Calculated properties

Na₃ScV₂O₈ in P3̄m1, trigonal; DFT-r2SCAN; density: 3.06 g/cm³; cohesive energy: 5.50 eV/atom